Simulation summary

the elementary step HI* → H* + I* on Br/Mo(110) (Br precoverage 6.2 nm⁻²) (cell cross-section 1.12 nm^2) was studied in harmonic transition-state theory on optB88-vdW//rev-vdW-DF2 (remark: the same calculation in rev-vdW-DF2 missed its lab check on clean surfaces' barriers; the saddle is mainly another motion than the bond's breaking), where its log10 of the forward rate constant in s⁻¹ at 200 °C equals 12.2, its log10 of the forward rate constant in s⁻¹ at 300 °C equals 12.4, its log10 of the forward rate constant in s⁻¹ at 400 °C equals 12.5 and its 300 °C reverse rate constant per site at unit coverages, log10(k/s⁻¹) equals -5.8.